Crystal, Space group, Theory, Linear thermal expansion at 300 K in dynamics under a potential corrected by DFT [10⁻⁶/K]
monoclinic Co3(AsO4)2, P2_1/c, "PET-OMat corrected by r²SCAN+U, by classical dynamics at 300 K", 11.2
perovskite GdScO3, -, "PET-OMat corrected by r²SCAN, by classical dynamics at 300 K", 9.9